First-principles data

When niobium incorporated on the magnesium sublattice in B1 magnesia (charge +2, spin 1/2, about D4h symmetry, nucleus: Mg with 6 O at 2.05 to 2.15 Å, 3.04 Å from the atom with the most spin, mean of 4 alike) is calculated with HSE06 (remark: the isotropic part lacks core polarization), the ²⁵Mg principal hyperfine coupling constant of smallest magnitude is -0.75 MHz, the ²⁵Mg HFC principal component Aii (middle in magnitude) is -0.77 MHz and the ²⁵Mg HFC principal component Aii (largest in magnitude) is -1.21 MHz.